DFT results

We ran r2SCAN ΔSCF on r2SCAN+rVV10 geometries on a surface Ta atom (bonded to 5 N, and to C of the adsorbate; 0.7 Å below the adsorbate-free surface's top heavy atom) beside intact adsorbed SiMe3(NHSiMe3) on clean, distorted cubic TaN(100) surface (coverage 0.65 per nm²) (remark: its lab check passed, but had no case like this; the thin slab distorts; the surface is metastable, as it has a lower form; the slab is probably too thin, so it may be 0.4 eV off; its calibration, in a metal, may not carry over; at best metastable, as a reacted form is lower) and found that its binding energy E_b of the tantalum 4f7/2 level with respect to the Fermi energy after calibration to one experimental line is 23.90 eV.